First-principles data

compound & space group & theory & result \\
\hline
CsPdPu2S4 & Cmcm & r²SCAN & nearest neighbours (Pd–S) 2.38 Å; nearest neighbours (Pu–S) 2.75 Å; nearest neighbours (Cs–S) 3.34 Å \\
RbK5I6 & C2/m, monoclinic & r²SCAN+rVV10 & nearest neighbours (K–I) 3.46 Å; nearest neighbours (Rb–I) 3.59 Å \\
Pd5Bi4 & I4/m & r²SCAN & nearest neighbours (Pd–Bi) 2.75 Å; nearest neighbours (Pd–Pd) 2.86 Å \\
Ti4Nb2In & C2/m & r²SCAN & nearest neighbours (Nb–Nb) 2.82 Å; nearest neighbours (Ti–Nb) 2.83 Å; nearest neighbours (Ti–Ti) 2.84 Å; nearest neighbours (In–In) 2.87 Å \\
ordered Sr0.5Ca0.5AgI3 & R-3, rhombohedral & r²SCAN+rVV10 & nearest neighbours (Ag–I) 2.76 Å; nearest neighbours (Ca–I) 3.10 Å; nearest neighbours (Sr–I) 3.24 Å \\
Li4Np3S8 & R-3m & r²SCAN & nearest neighbours (Li–S) 2.38 Å; nearest neighbours (Li–Li) 2.62 Å; nearest neighbours (Np–S) 2.69 Å \\
Ag4Cu2F9 & C2/c, monoclinic & r²SCAN & nearest neighbours (Cu–F) 1.87 Å; nearest neighbours (Ag–F) 2.30 Å \\
C20H12CuN2O4 & P21/c, monoclinic & r²SCAN+rVV10 & nearest neighbours (H–C) 1.08 Å; nearest neighbours (C–O) 1.24 Å; nearest neighbours (N–C) 1.32 Å; nearest neighbours (C–C) 1.37 Å; nearest neighbours (Cu–O) 1.96 Å \\
C10H14O5 & Cc & r²SCAN+rVV10 & nearest neighbours (C–H) 1.09 Å; nearest neighbours (C–O) 1.21 Å \\
Na2PbUSe4 & P2/m, monoclinic & r²SCAN+rVV10 & nearest neighbours (U–Se) 2.80 Å; nearest neighbours (Na–Se) 2.96 Å; nearest neighbours (Pb–Se) 3.02 Å \\
Mg6NiCoO8 & P4/mmm, tetragonal & r²SCAN+U & nearest neighbours (Mg–O) 2.08 Å; nearest neighbours (Ni–O) 2.10 Å; nearest neighbours (Co–O) 2.11 Å \\
CeHBr2 & R3m, rhombohedral & r²SCAN+rVV10 & nearest neighbours (Ce–H) 2.33 Å; nearest neighbours (Ce–Br) 3.03 Å \\
CaCl2 & Pbcn, orthorhombic & r²SCAN+rVV10 & nearest neighbours (Ca–Cl) 2.72 Å \\
Ni3CoSe6 & R3, rhombohedral & r²SCAN & nearest neighbours (Co–Se) 2.37 Å; nearest neighbours (Ni–Se) 2.39 Å \\
CaNiCoF6 & P42nm, tetragonal & r²SCAN+U & nearest neighbours (Ni–F) 2.02 Å; nearest neighbours (Co–F) 2.04 Å; nearest neighbours (Ca–F) 2.20 Å \\
Rb2FeNpO6 & Fm-3m, cubic & r²SCAN+U & nearest neighbours (Np–O) 2.03 Å; nearest neighbours (Fe–O) 2.07 Å; nearest neighbours (Rb–O) 2.90 Å \\
Sr4Y2Fe6O15 & Fmm2, orthorhombic & r²SCAN+U & nearest neighbours (Fe–O) 1.84 Å; nearest neighbours (Y–O) 2.30 Å; nearest neighbours (Sr–O) 2.54 Å \\
ZrSn2 & P6222, hexagonal & r²SCAN & nearest neighbours (Zr–Sn) 3.02 Å \\
LaAg2Al3 & P6/mmm, hexagonal & r²SCAN & nearest neighbours (Ag–Al) 2.73 Å; nearest neighbours (La–Ag) 3.23 Å \\
HfZrS3 & C2/m & r²SCAN & nearest neighbours (Hf–S) 2.50 Å; nearest neighbours (Zr–S) 2.56 Å \\
Pd12Cu3Ga & P4/mmm, tetragonal & r²SCAN & nearest neighbours (Pd–Cu) 2.71 Å; nearest neighbours (Pd–Pd) 2.71 Å; nearest neighbours (Pd–Ga) 2.73 Å \\
CrSb2 & C2/c, monoclinic & r²SCAN & nearest neighbours (Cr–Sb) 2.75 Å \\
CuZnPtO4 & Imma & r²SCAN+U & nearest neighbours (Cu–O) 1.98 Å; nearest neighbours (Zn–O) 1.98 Å; nearest neighbours (Pt–O) 2.02 Å \\
Bi2AlS4I & C2/m, monoclinic & r²SCAN+rVV10 & nearest neighbours (Al–S) 2.37 Å; nearest neighbours (Bi–S) 2.66 Å; nearest neighbours (Bi–I) 3.37 Å \\
SrIn3 & Cmcm, orthorhombic & r²SCAN & nearest neighbours (In–In) 3.06 Å; nearest neighbours (Sr–In) 3.41 Å \\
La3Zn & P4/mmm, tetragonal & r²SCAN & nearest neighbours (La–Zn) 3.24 Å; nearest neighbours (La–La) 3.54 Å \\
AgPb2IrO6 & R3, rhombohedral & r²SCAN & nearest neighbours (Ir–O) 1.94 Å; nearest neighbours (Ag–O) 2.27 Å; nearest neighbours (Pb–O) 2.29 Å \\
SrRuPdSn2 & P4/nmm & r²SCAN & nearest neighbours (Ru–Sn) 2.62 Å; nearest neighbours (Pd–Sn) 2.70 Å; nearest neighbours (Sr–Ru) 3.41 Å \\
MgCo2V2O8 & C2/m & r²SCAN+U & nearest neighbours (V–O) 1.70 Å; nearest neighbours (Mg–O) 2.04 Å; nearest neighbours (Co–O) 2.06 Å \\
Ti3RhN & Cmcm, orthorhombic & r²SCAN & nearest neighbours (Ti–N) 2.08 Å; nearest neighbours (Ti–Rh) 2.61 Å \\
AuRhF6 & C2/m & r²SCAN+rVV10 & nearest neighbours (Rh–F) 1.92 Å; nearest neighbours (Au–F) 1.97 Å \\
Zn5Al2S8 & I-4m2, tetragonal & r²SCAN & nearest neighbours (Al–S) 2.23 Å; nearest neighbours (Zn–S) 2.30 Å \\